| compound | symmetry | case | method | nearest O–Ru separation [Å] |
|---|---|---|---|---|
| hexagonal ruthenium (Ru) | #194 | Ta_Ru-O_i pair, 3.13 Å pair in a 96-site cell, 2 host atoms common to both first shells, O–Ru coordination number 4 | DFT-r2SCAN | 1.88 |